Within PBEsol, BiScO3 in P4mm (at p = 16 GPa) is found to have a change in volume of -13.23 %.
ScInN2 in R-3m was studied in PBE, where its bulk modulus equals 179 GPa.